DFT results

[r2SCAN+rVV10] AlMe2Cl adsorbed on bare monoclinic ZrO2(001), coverage 0.93 per nm², intact (remark: the surface is metastable, as it has a lower form; at best metastable, as a reacted form is lower in r2SCAN+rVV10; a bond of the surface opens): shortest Cl_ads–Zr_surf bond distance = 2.56 Å, shortest Al_ads–O_surf bond distance = 1.78 Å, maximum change in Al–Cl bond length upon adsorption = 0.281 Å, maximum change in Al–C bond length upon adsorption = 0.029 Å